crystal & space group & functional & E_f [eV/atom] \\
\hline
V3S4Se2 & P-3m1, no. 164 & rVV10 & -0.87 \\